Q: What does PW91 give for fcc copper?
A: The electronic density of states near the Fermi level (within about 0.4 eV) is 0.311 states/eV per atom, the isotropically averaged Drude plasma energy is 9.093 eV and the orientation-averaged ρλ product is 6.764 10⁻¹⁶ Ω m².
Experimentally, Cu (Fm-3m) has a plasma energy of 9.3 eV (bulk, Drude parameter).

Task: estimate the revPBE+D3(BJ) result for Ga₂AlAs₂N (space group #6).
Answer: electronic density of states near the Fermi level (within about 0.4 eV) 0.100 states/eV per atom

Q: What does r2SCAN+rVV10 give for a hafnium atom occupying a tantalum lattice site (6-fold site) in Ta₂VN₃ (space group #174) (doped with 16.7% hafnium)?
A: The electronic density of states near the Fermi level (within about 0.4 eV) is 0.163 states/eV per atom.

Q: What does DFT (LDA) give for Hf3Zr3C2N2 (space group P1)?
A: The electronic density of states near the Fermi level (within about 0.4 eV) is 0.507 states/eV per atom.

Task: estimate the optB86b-vdW result for a neutral Si vacancy in SnGe6Si (space group P3m1) (32-atom cell).
Answer: electronic density of states near the Fermi level (within about 0.4 eV) 0.210 states/eV per atom

Q: What does DFT (LDA) give for tungsten mononitride (space group #194)?
A: The electronic density of states near the Fermi level (within about 0.4 eV) is 0.335 states/eV per atom.

Task: estimate the DFT-r2SCAN result for a neutral indium self-interstitial in Mg₅In (space group #189) (supercell of 36 atoms).
Answer: electronic density of states near the Fermi level (within about 0.4 eV) 0.371 states/eV per atom

Q: What does DFT-PBE give for Hf3ZrC4 (space group Pmmm)?
A: The electronic density of states near the Fermi level (within about 0.4 eV) is 0.146 states/eV per atom.

Task: estimate the DFT-PBE result for neutral yttrium on the zinc site in Y₂RhZn (space group #123) (supercell of 32 atoms).
Answer: electronic density of states near the Fermi level (within about 0.4 eV) 0.760 states/eV per atom

Task: estimate the SCAN result for Sr₂Sc₂CAs₂ (space group #187).
Answer: electronic density of states near the Fermi level (within about 0.4 eV) 0.384 states/eV per atom

Task: estimate the DFT-PBEsol result for KCu4S3 (space group P4/mmm) (remark: doubtful).
Answer: electronic density of states near the Fermi level (within about 0.4 eV) 0.403 states/eV per atom

Q: What does DFT-PBE give for TiAl3-type NbGa₃?
A: The electronic density of states near the Fermi level (within about 0.4 eV) is 0.208 states/eV per atom.